| crystal | space group | case | functional | remark | result | experimental value |
|---|---|---|---|---|---|---|
| Au-Bi compound Au3Bi | No. 59 | - | r²SCAN | - | formation energy 0.04 eV per atom | - |
| RbKSrCr2O8 | No. 160 | +4.5% equibiaxial strain in (0001) | r²SCAN | - | energy relative to the unstrained cell 14.03 meV/atom; mean in-plane stress, positive in tension 3.012 GPa | - |
| hexagonal Li3Sb | No. 194 | +2.4% equibiaxial strain in (0001) | PBE0@PBE | - | calculated band gap 1.65 eV | unstrained Li3Sb (α, Na3As type, P63/mmc): band gap = 1.0 eV (thermal gap, approximate) |
| C2As4O4Se3 | C2/c | - | HSE06+D3 | - | calculated smallest direct gap 1.572 eV | - |
| Ga6PAs5 | No. 5 | +1% uniaxial deformation along [100] | r²SCAN | - | volume 22.4 Å³ per atom | - |
| Ga7P6Sb | R3m | - | HSE | doubtful: it includes the strain energy of another functional's geometry | formation energy -0.43 eV per atom | - |
| HfNb2MoC4 | C2/m | -1.5% uniaxial strain along [001] | GGA-PBEsol | - | volume 11.0 Å³ per atom | - |
| BeZn3TeS3 | No. 46 | - | GGA-PBEsol | - | onset of strong absorption (10 per μm) 3.180 eV; reflectance at 589 nm 23.82 %; refractive index at 589 nm 2.905; extinction coefficient at 589 nm 0.072; refractive index at 193 nm 2.106; extinction coefficient at 193 nm 2.352 | - |